{"formula": "SiC (silicon carbide)", "sg": "P6_3mc, no. 186", "case": "inversion domain boundary of the type IDB* on (10-10)", "xc": "HSE06 on r2SCAN geometries", "remark": "not checked against measurements", "fault energy per unit area [mJ/m²]": 473}
{"formula": "GaSb (gallium antimonide)", "sg": "F-43m, no. 216", "case": "antiphase boundary on (110), under 3% compressive strain along the plane's normal, counting the work against that constant stress", "xc": "r2SCAN", "remark": "not checked against measurements", "fault energy per unit area [mJ/m²]": 204}
{"formula": "Ag", "sg": "Fm-3m", "case": "intrinsic stacking fault on (111)", "xc": "r2SCAN", "fault energy per unit area [mJ/m²]": 18.7, "unrelaxed fault energy [mJ/m²]": 19.1}
{"formula": "GaP (gallium phosphide)", "sg": "F-43m, no. 216", "case": "antiphase boundary on (112), after sliding sideways from the ideal structure, mean of two inequivalent boundaries", "xc": "PBEsol on r2SCAN geometries", "remark": "not checked against measurements; the two boundaries charge each other, so it depends on their spacing", "fault energy per unit area [mJ/m²]": 758}